Computed values

4H-SiC, Mg_Si–Cᵢ center, polytype 4H, total charge Q = -2, local symmetry Cs
functional: PBEsol at r²SCAN's lattice
bond length r(C–C) in the defect center: 1.339 Å